Formula & Symmetry & Theory & Remark & Energy relative to the composition-weighted average of Ba2TiSnO6 and Sr2TiSnO6 in their Fm-3m forms [meV atom⁻¹] \\
\hline
BaSrTiSnO6 & F-43m, no. 216 & r2SCAN & doubtful: it includes the strain energy of another functional's geometry & 6.688 \\